DFT-HSE06 predicts that CsYCdS$_3$ (space group Cmcm, No. 63) has a calculated smallest direct band-gap energy E$_g$,dir of 3.84 eV and a calculated SOC-corrected band gap of 3.73 eV.